Calculated properties

gaseous B(NH3), name: ammineboron by G0W0@ωB97X-D3(BJ)//ωB97X-D3(BJ) (remark: not checked against measurements) → binding energy of occupied level 1, counted from the highest, with levels of like energy grouped 6.0 eV, binding energy of occupied level 2, counted from the highest, with levels of like energy grouped 8.1 eV, binding energy of occupied level 3, counted from the highest, with levels of like energy grouped 9.2 eV, binding energy of occupied level 4, counted from the highest, with levels of like energy grouped 16.5 eV, binding energy of occupied level 5, counted from the highest, with levels of like energy grouped 19.1 eV, binding energy of occupied level 6, counted from the highest, with levels of like energy grouped 30.4 eV